Calculated properties

amorphous SiO2 with 4.1 OH per nm², reaction [C5H13O2Si]* + Ru(tmm)(CO)3 → [C5H13O2Si]Ru(tmm)(CO)2* + CO (Ru(tmm)(CO)3 = tricarbonyl(trimethylenemethane)ruthenium) at a full inhibitor layer of trimethoxy(propyl)silane (bound by Si(nPr)(OMe)3 + H* → SiC5H13O2* + CH4O; 2.8 per nm²), less one molecule per cell,, 1.45 nm² cell, gas at 10 Pa / transition-state theory on HSE06-D3(BJ)//r²SCAN+rVV10 (remark: not checked against measurements; an unconfirmed saddle; one patch of a glass that a learned potential made; the slab has a lower form; with estimated vibrations) / lg(r_net / s⁻¹) per site, competing pathways excluded, T = 150 °C: -18.0 / lg(r_net / s⁻¹) per site, competing pathways excluded, T = 250 °C: -14.9 / lg(r_net / s⁻¹) per site, competing pathways excluded, T = 350 °C: -12.7
clean W(110) surface, reaction HfCp(NMe2)3 → C11H22HfN3* + H* (by C-H scission; HfCp(NMe2)3 = (cyclopentadienyl)tris(dimethylamido)hafnium) at a full inhibitor layer of 1-hexyne (bound by BuCCH → C6H9* + ½ H2; 5.4 per nm²), 10 Pa gas pressure, 1.48 nm² cell / transition-state theory on rev-vdW-DF2//r²SCAN+rVV10 (remark: not checked against measurements; from a constrained structure, not a true saddle; the final products' energy is unknown; with estimated vibrations) / lg(r_net / s⁻¹) per site, competing pathways excluded, T = 150 °C: -65.0 / lg(r_net / s⁻¹) per site, competing pathways excluded, T = 250 °C: -53.9 / lg(r_net / s⁻¹) per site, competing pathways excluded, T = 350 °C: -46.4